Calculated properties

polar Pca2₁ orthorhombic HfO2, (011) film at 0% biaxial strain, uniform polarization reversal with oxygen crossing the cation planes, through Pbcm by r2SCAN+rVV10 (remark: not checked against measurements) => activation barrier for ferroelectric switching 170.5 meV per formula unit, Ps = ΔP/2 along the c axis 68.1 μC cm⁻², out-of-plane component of the spontaneous polarization (Ps) 48.1 μC cm⁻²
Si(111), with one H on each top Si atom, etch step (*Si)SiHCl2 → *SiH + SiCl2(g) (SiCl2 leaving), 1.15 nm² cell by HSE06-D3(BJ)//r2SCAN+rVV10 with a ωB97M-V cluster correction (remark: not checked against measurements) => reaction energy (to the adsorbed products, before desorption) 1.45 eV
gas-phase dissociative ionization e⁻ + AcOMe → CH3OC(O)CH2⁺ (rearranged) + H + 2 e⁻, parent molecule: methyl acetate by B2GP-PLYP-D3(BJ)//ωB97X-D3(BJ) (remark: this method's mean absolute error is over its lab check's limit) => thermochemical threshold Eth(0 K) 12.56 eV
Ru(cyclo[CCHCHCHCHCH])(chd) adsorbed on Ru(10-11), chd: 1,3-cyclohexadiene by optB88-vdW//rev-vdW-DF2 (remark: the same calculation in rev-vdW-DF2 missed its lab check) => formation energy (reference species: Ru(s), CH4(g), H2(g)) 9.44 eV
metal-ferroelectric-metal stack of (001)-oriented Pca2_1 ZrO2 and Ni-terminated NiSi2(001) at zero bias, 8 cation planes thick, fluorite-type NiSi2 strained to fit the film, abrupt single-domain model, polarization counted from cubic fluorite, at the interface that the polarization points away from by r2SCAN+rVV10 (remark: not checked against measurements; the electrode is strained by up to 5.8%) => out-of-plane separation Δz between the film's outermost cations and the electrode's terminating plane 2.85 Å, buckling of the first electrode layer 0.00 Å, areal Bader charge density of the nearer half of the electrode 1.95 e/nm², average Bader charge per O atom in the film's outermost O layer -1.23 e, maximum O–cation rumpling at the film's termination (positive for O outward) 1.22 Å
the gas-phase reaction Mg(acac)2(PMe3) → Mg(acac)2 + PMe3, acac: acetylacetonato by CCSD(T)//PBE0-D3(BJ) (remark: not checked against measurements) => ΔH_diss(298 K) of the bond 36.4 kJ/mol
Al at the Σ3 (111)[1-10] symmetric tilt grain boundary in bcc Mo, one solute atom per 0.69 nm² by DFT (r2SCAN) (remark: not checked against measurements) => ΔE_seg,FS from substitutional bulk Mo, solute in as-cleaved position, negative if bound -0.71 eV
a-Al2O3/a-SiO2 interface with a nearby oxygen vacancy, 4.7 Å into the amorphous SiO2 from interface 1, at a site bonded to 2 Si by hybrid DFT (HSE06) (remark: one site in one model; this method missed its lab check; includes rebonding) => total mass-weighted displacement, +2/0 18.2 amu^½ Å